Computed values

At the r2SCAN+U level, Fe2Al4Si5O18 [Cccm] shows a density ρ of 2.72 g/cm³. In the lab, it shows a density of 2.77 g/cm³ (sekaninaite, orthorhombic).